Relaxed structures from a DFT study of Ce on Ge's site in GeSi3 (P-4m2)

They can include metastable forms and reference structures, such as a clean host or a free molecule. Learned potentials proposed many of the starting structures, and made any amorphous part.

A periodic cell (CeGe11Si36, charge -2, atomic moments summing to 1.3 μB), relaxed in DD-RSH-CAM with forces of up to 0.11 eV/Å left:
48
Lattice="-3.8855 -7.7711 -5.4926 3.8855 -7.7711 5.4926 -7.7711 3.8855 5.4926" pbc="T T T"
Si -1.976 -9.696 -2.751
Si -5.748 -5.812 -2.698
Si -1.97 -5.828 -2.734
Si -1.931 -11.637 -1.426
Si -5.782 -7.773 -1.369
Si -1.92 -7.765 -1.41
Si -1.897 -3.895 -1.408
Si -5.746 -3.892 -1.346
Ge -0.007 -11.778 0.012
Ge -3.845 -11.661 0.029
Ge -3.833 -7.768 0.039
Ge 0.004 -7.776 0.014
Ge -3.802 -3.885 0.04
Ge -7.714 -7.764 0.057
Ge -7.603 -3.866 0.119
Si -0.013 -9.785 1.338
Si -0.024 -5.767 1.324
Si 0.014 -13.773 1.371
Si -3.854 -9.719 1.432
Si -3.851 -5.83 1.444
Si -0.01 -1.782 1.366
Si -7.74 -5.83 1.474
Si -3.828 -1.971 1.474
Si -7.746 -1.923 1.487
Si 1.905 -9.815 2.696
Si 1.881 -5.722 2.684
Si -5.756 -9.739 2.829
Si -1.901 -9.742 2.784
Si -5.792 -5.849 2.813
Si -1.901 -5.828 2.79
Si -1.871 -1.966 2.803
Si -5.786 -1.925 2.809
Si 0.715 -7.785 3.229
Si -1.855 -7.784 4.123
Si -5.805 -3.883 4.128
Si -1.929 -3.898 4.146
Si -5.773 0.027 4.133
Si -5.588 -11.65 4.203
Si -5.795 -7.789 4.158
Ge -3.829 -7.767 5.549
Ge -7.747 0.119 5.499
Ge 0.078 -7.79 5.599
Ge -3.866 -3.898 5.56
Si 0.066 -5.816 6.945
Si -3.84 -5.826 6.965
Si -3.853 -1.945 6.955
Si -1.852 -5.778 8.308
Ce -4.483 -3.868 10.062

A periodic cell (CeGe11Si36, charge -4, atomic moments summing to 1.3 μB), relaxed in DD-RSH-CAM with forces of up to 0.12 eV/Å left:
48
Lattice="-3.8855 -7.7711 -5.4926 3.8855 -7.7711 5.4926 -7.7711 3.8855 5.4926" pbc="T T T"
Si -1.932 -9.731 -2.711
Si -5.74 -5.796 -2.716
Si -1.949 -5.826 -2.704
Si -1.895 -11.677 -1.416
Si -5.773 -7.769 -1.422
Si -1.889 -7.778 -1.424
Si -1.888 -3.892 -1.394
Si -5.787 -3.895 -1.335
Ge -3.837 -11.685 0.01
Ge -7.694 -7.778 0.02
Ge -3.824 -7.775 -0.001
Ge 0.012 -7.802 0.041
Ge -3.818 -3.887 0.037
Ge -7.692 -3.862 0.091
Si 0.005 -9.828 1.337
Si 0.012 -5.779 1.335
Si 0.043 -13.793 1.402
Si -3.836 -9.722 1.391
Si -7.737 -5.842 1.443
Si -3.851 -5.84 1.42
Si 0.058 -1.792 1.394
Si -3.828 -1.99 1.488
Si -7.747 -1.917 1.472
Si -5.739 -9.752 2.786
Si -1.9 -9.775 2.754
Si -5.789 -5.858 2.795
Si -1.898 -5.828 2.768
Si -1.84 -1.992 2.787
Si -5.789 -1.941 2.813
Si 0.725 -7.789 3.203
Si -5.793 -7.808 4.118
Si -1.841 -7.805 4.07
Si -5.808 -3.897 4.13
Si -1.939 -3.915 4.143
Si -5.774 0.038 4.11
Si -5.737 -11.624 4.202
Ce 3.106 -7.829 4.711
Ge -7.748 -7.932 5.515
Ge -3.821 -7.767 5.509
Ge -7.732 0.11 5.516
Ge 0.055 -7.82 5.6
Ge -3.869 -3.91 5.576
Si 0.057 -5.837 6.933
Si -3.844 -1.938 6.948
Si -3.85 -5.848 6.962
Si -5.852 -5.946 8.199
Si -5.836 -1.866 8.193
Si -1.867 -5.752 8.3

A periodic cell (CeGe11Si36, charge -3, atomic moments summing to 1 μB), relaxed in DD-RSH-CAM with forces of up to 0.12 eV/Å left:
48
Lattice="-3.8855 -7.7711 -5.4926 3.8855 -7.7711 5.4926 -7.7711 3.8855 5.4926" pbc="T T T"
Si -1.988 -9.683 -2.747
Si -5.744 -5.809 -2.712
Si -1.987 -5.847 -2.743
Si -1.936 -11.625 -1.44
Si -5.788 -7.767 -1.376
Si -1.909 -7.763 -1.408
Si -5.749 -3.893 -1.354
Si -1.905 -3.913 -1.429
Ge -0.019 -11.795 0.006
Ge -3.844 -11.659 0.024
Ge -3.833 -7.767 0.039
Ge 0.018 -7.77 0.032
Ge -3.803 -3.886 0.034
Ge -7.723 -7.763 0.05
Ge -7.61 -3.861 0.113
Si 0.004 -13.811 1.337
Si -0.009 -9.81 1.325
Si -0.01 -5.737 1.321
Si -3.863 -9.724 1.431
Si -3.857 -5.824 1.442
Si -0.019 -1.741 1.356
Si -7.751 -5.828 1.472
Si -3.835 -1.971 1.467
Si -7.756 -1.915 1.479
Si 1.908 -9.842 2.698
Si 1.889 -5.709 2.705
Si -1.899 -9.754 2.769
Si -5.764 -9.74 2.832
Si -5.798 -5.845 2.813
Si -1.899 -5.816 2.781
Si -1.874 -1.965 2.799
Si -5.794 -1.928 2.807
Si 0.715 -7.796 3.166
Si -1.822 -7.786 4.096
Si -5.801 -3.879 4.131
Si -1.933 -3.895 4.145
Si -5.788 0.033 4.123
Si -5.62 -11.643 4.221
Si -5.804 -7.788 4.153
Ge -3.815 -7.757 5.529
Ge -7.763 0.145 5.493
Ge 0.111 -7.789 5.582
Ge -3.866 -3.894 5.575
Si 0.057 -5.814 6.941
Si -3.848 -5.834 6.968
Si -3.862 -1.929 6.96
Si -1.861 -5.763 8.312
Ce -4.538 -3.893 10.004

A periodic cell (CeGe11Si36), relaxed in DD-RSH-CAM with forces of up to 0.17 eV/Å left:
48
Lattice="-3.8855 -7.7711 -5.4926 3.8855 -7.7711 5.4926 -7.7711 3.8855 5.4926" pbc="T T T"
Si -2.007 -9.761 -2.748
Si -5.958 -5.807 -2.69
Si -1.976 -5.727 -2.735
Si -1.969 -7.743 -1.475
Si -1.954 -11.69 -1.41
Si -5.863 -7.783 -1.409
Si -5.887 -3.863 -1.394
Si -1.979 -3.843 -1.365
Ge -3.887 -7.744 -0.065
Ge -0.032 -7.767 -0.022
Ge -7.823 -3.855 -0.037
Ge -3.938 -3.891 0.016
Ce -10.837 -3.855 0.608
Si -3.845 -9.678 1.307
Si 0.029 -9.669 1.412
Si 0.022 -5.878 1.414
Si -7.842 -5.829 1.358
Si -3.909 -5.842 1.384
Si -7.841 -1.901 1.355
Si -3.94 -1.934 1.374
Si -0.195 -2.218 1.524
Si -0.149 -13.246 1.582
Si -5.789 -9.639 2.6
Si -1.946 -9.708 2.718
Si -5.875 -5.821 2.713
Si -1.951 -5.843 2.734
Si -5.887 -1.945 2.716
Si 1.972 -9.665 2.808
Si 1.976 -5.913 2.809
Si -2.093 -2.012 2.837
Si -5.72 -11.652 3.74
Si -5.82 -7.774 4.042
Si -5.857 0.007 4.046
Si -1.872 -7.783 4.069
Si -5.861 -3.887 4.064
Si -2.014 -3.946 4.143
Si 2.276 -7.798 4.261
Ge -3.861 -7.763 5.429
Ge 0.145 -7.809 5.407
Ge -7.764 -7.676 5.454
Ge -3.948 -3.925 5.519
Ge -0.019 -3.895 5.476
Ge -7.78 -0.087 5.473
Ge -3.933 -0.008 5.466
Si 0.005 -5.886 6.794
Si -3.933 -5.874 6.874
Si -3.919 -1.944 6.863
Si -1.925 -5.898 8.101

A periodic cell (CeGe11Si36, charge +2), relaxed in DD-RSH-CAM with forces of up to 0.16 eV/Å left:
48
Lattice="-3.8855 -7.7711 -5.4926 3.8855 -7.7711 5.4926 -7.7711 3.8855 5.4926" pbc="T T T"
Ce -3.872 -7.472 -4.47
Si -5.894 -5.732 -2.709
Si -2.05 -11.682 -1.494
Si -1.993 -7.789 -1.472
Si -5.777 -7.774 -1.446
Si -1.92 -3.835 -1.377
Si -5.907 -3.821 -1.337
Ge -3.876 -7.796 -0.013
Ge -7.907 -3.893 -0.013
Ge -3.893 -3.892 -0.021
Si -7.783 -5.852 1.34
Si -3.868 -5.837 1.349
Si -0.029 -2.369 1.336
Si -7.769 -1.936 1.338
Si -3.887 -1.948 1.346
Si -3.888 -9.735 1.383
Si 0.01 -6.008 1.407
Si 0.012 -9.865 1.454
Si -0.001 -12.568 1.866
Si -5.835 -9.782 2.717
Si -1.971 -9.713 2.748
Si -9.749 -5.851 2.652
Si -5.824 -5.835 2.662
Si -1.942 -5.83 2.715
Si -5.833 -1.974 2.689
Si -1.944 -1.958 2.69
Si -9.649 -1.857 2.751
Si -5.734 -7.787 3.961
Si -5.812 -3.922 4.032
Si -5.795 -0.034 3.998
Si -1.905 -7.759 4.067
Si -1.93 -3.898 4.071
Si -6.057 -11.655 4.153
Si 2.159 -7.767 4.199
Ge -7.765 -7.855 5.176
Ge -7.76 -4 5.419
Ge -7.722 -0.274 5.373
Ge -3.887 -0.015 5.427
Ge -3.864 -7.77 5.45
Ge 0.065 -7.767 5.451
Ge -3.887 -3.891 5.452
Ge -0.014 -3.893 5.488
Si -3.869 -5.836 6.847
Si -3.873 -1.955 6.844
Si -0.031 -5.836 6.872
Si -5.802 -2.02 8.221
Si -5.758 -5.787 8.265
Si -1.973 -5.8 8.255
